Calculated properties

HfTiPd2Ni2Al2 (Pmn21), -2% biaxial strain in the (001) plane; r²SCAN; volume per atom 14 Å³/atom
nickel iridium germanide (NiIrGe₂) (P2₁/c); PET-OMat-S (machine-learned potential); volume per atom 15 Å³/atom